First-principles data

compound; symmetry; system; theory; remark; volume per atom [Å³ per atom]
TaNbN2; P-62m; -; PET-MAD-S 1.6 (machine-learned potential); -; 11
orthorhombic K-Mn-Tl compound K5Mn2Tl11; Amm2; -; PBE; -; 35
trigonal zirconium selenide ZrSe2; P-3m1; under 2 GPa pressure; GFN1-xTB (tight binding); doubtful: it relaxed to a cell whose proportions differ from the given one's by over 8%; 23
orthorhombic barium titanium oxide Ba4Ti3O10; Cmce; uniaxial strain ε = -1.5% along [010]; PBEsol; -; 14